| Formula | Symmetry | Case | Method | Result |
|---|---|---|---|---|
| TiV₄W₂ | P1 | - | r2SCAN meta-GGA | DOS at EF with SOC 1.05 per eV per atom; cohesion energy calculated with SO coupling 5.50 eV per atom |
| Rb₂La₂USe₆ | C2/m | - | r²SCAN+rVV10 shifted to the HSE06 gap | RI (λ = 589 nm, ⊥ ab plane) 2.06; 589 nm refractive index along an indicatrix axis inclined at 21° to a 2.25; real part of the refractive index at 589 nm with the electric field 21° off the b axis 2.25 |
| LiAc₂PtO₆ | P2₁/c | - | r2SCAN meta-GGA | Pt atomic magnetic moment μ(Pt) 0.33 μB |
| RbPaN₂ | R3̄m | - | r2SCAN meta-GGA | energy above the ground-state hull 0.0 meV/atom; cohesive energy per atom 5.53 eV per atom; ρ_calc 7.56 g/cm^3; heat of formation with spin-orbit effects included -1.382 eV per atom |
| Tl₂PbMgO₆ | R3 | - | r²SCAN shifted to the HSE06 gap | refractive index at 589 nm (E ⊥ c) 2.74; nc(589 nm) 2.55 |
| Cu₂VO₅ | Pnnm | - | r²SCAN shifted to the HSE06 gap | calculated absorption onset energy minus bandgap 0.05 eV; direct optical absorption onset E_onset at 10 μm⁻¹ 1.65 eV; α at 589 nm (direct transitions only) 52 per μm; ideal PCE at 0.5 μm absorber thickness (direct transitions only) 29.0 % |
| Rb₂Au₂UTe₄ | C2/m | - | r²SCAN+rVV10 | Rb 4p orbital occupancy per atom 6.0; mean energy of the filled rubidium 4p states measured from the Fermi level -11.63 eV; Au 5d orbital occupancy per atom 9.7; mean energy of the filled gold 5d states measured from the Fermi level -4.35 eV; U 6d orbital occupancy per atom 2.6; U 5f orbital occupancy per atom 3.0 |
| C₁₈H₁₄O₃ | P1̄ | - | r²SCAN+rVV10 | energy above the ground-state hull 215 meV/atom; cohesive energy per atom 5.28 eV per atom; ρ_calc 1.50 g/cm^3 |
| Ba₃GeN | C2/m | - | r²SCAN+rVV10 | electric field gradient (EFG) Vzz at germanium nuclei 4.85 ×10²¹ V/m²; (Vxx − Vyy)/Vzz at the Ge site 0.02; absolute value of eQV_zz/h at the germanium nucleus 23.0 MHz; highest Ge NQR frequency 3.83 MHz; electric field gradient (EFG) Vzz at nitrogen nuclei -0.79 ×10²¹ V/m²; (Vxx − Vyy)/Vzz at the N site 0.77 |
| barium zinc pyrovanadate | P2₁/c | - | r²SCAN shifted to the HSE06 gap | RI (λ = 589 nm, ⊥ ab plane) 1.98; refractive index along the b axis at 589 nm 2.07; refractive index n along [100] at λ = 589 nm 2.09 |
| Zr₁₀CoSb₅ | I422 | Mössbauer hyperfine parameters of 121Sb | r2SCAN meta-GGA | ⟨δ⟩ relative to InSb 2.28 mm/s |
| RbGdMnTe₃ | Cmcm | - | r²SCAN+rVV10 | magnitude of the Gd spin magnetic moment with spin-orbit coupling 7.01 μB; magnitude of the Mn spin magnetic moment with spin-orbit coupling 4.26 μB |